{"formula": "TlSe-type In₀.₅Ga₀.₅Te", "case": "Sn_Te, 1 in 16", "xc": "DFT-HSE06", "substitution energy [eV]": 1.80}
{"formula": "Nb₂Hf₂CN₃", "sg": "P4/mmm", "case": "Ti_Hf (next to 6 N), 1 in 8", "xc": "DFT-HSE06", "substitution energy [eV]": 0.09}
{"formula": "Zn₂RuSc₂", "sg": "I4/mmm", "case": "In_Zn, 1 in 10", "xc": "DFT-HSE06", "substitution energy [eV]": 0.25}
{"formula": "Ni₃CoNb₂", "sg": "P6₃/mmc", "case": "Fe_Co, 1 in 6", "xc": "optPBE-vdW", "remark": "doubtful: it includes the strain energy of another functional's geometry", "substitution energy [eV]": -0.03}